Computed values

amorphous SiO2 with 4.1 Si-CH3 per nm², C atom (bonded to 2 H, O and C; one of 4 alike) of intact adsorbed Hf(OEt)4, coverage 0.34 per nm² by PBEsol ΔSCF on r2SCAN+rVV10 geometries (remark: not checked against measurements; one small patch, and a learned potential made the glass) → core-level C 1s binding-energy shift (relative to C bonded to 2 H, O and C in gaseous Hf(OEt)4) -0.96 eV